Calculated properties

DFT-r2SCAN predicts that Cs<sub>2</sub>Hg<sub>2</sub>Br<sub>2</sub>ICl<sub>3</sub> in Pm, monoclinic has an ε<sub>∞</sub> (isotropic average) of 3.034 and an orientationally averaged refractive index in the long-wavelength limit of 1.742.